Simulation summary

r²SCAN+rVV10 predicts that SiMe3(NHSiMe3) adsorbed on bare Pt(111) (coverage 0.94 per nm², intact) (remark: at best metastable, as a reacted form is lower in r2SCAN+rVV10) has a shortest H(adsorbate)-Pt(surface) bond length of 2.18 Å and a largest change in C-H bond length on adsorption of 0.020 Å.